Simulation summary

Formula	Symmetry	Functional	Unit cell dimension a [Å]	c-axis length [Å]
ScCu2Si2	I4/mmm, no. 139	DFT (PBEsol)	3.7751	9.998